Calculated properties

At the r2SCAN level, monoclinic CaLa2CoO6 (P2_1/c) shows a G of 59 GPa and an elastic modulus (E) of 157 GPa.
According to r2SCAN, tetragonal SrCu2O2 (I4_1/amd) has an electronic dielectric permittivity εel (r2SCAN meta-GGA) of 5.56.
According to r2SCAN+rVV10, orthorhombic Bi3SnS6(110) surface (Cmc2_1) (remark: perhaps lowered by a distortion) has a surface energy of 0.37 J/m^2.
At the r2SCAN level, tetragonal SO2F2 (P4_12_12) shows an electronic dielectric permittivity εel (r2SCAN meta-GGA) of 1.96.
At the r2SCAN level, YMn2Ge2 (I4/mmm) (no spin) shows a heat of formation of -0.17 eV atom⁻¹.
According to r2SCAN, monoclinic FeSbSe (P2_1/c) has an average volume per atom of 18.0 Å³/atom.
At the r2SCAN+rVV10 level, hashemite (BaCrO4) shows a heat of formation of -2.63 eV atom⁻¹. In experiments on it, the formation enthalpy is -1428 kJ/mol (298 K).
According to r2SCAN, monoclinic Sr2MgWO6 (C2/m) has a heat of formation of -3.02 eV atom⁻¹.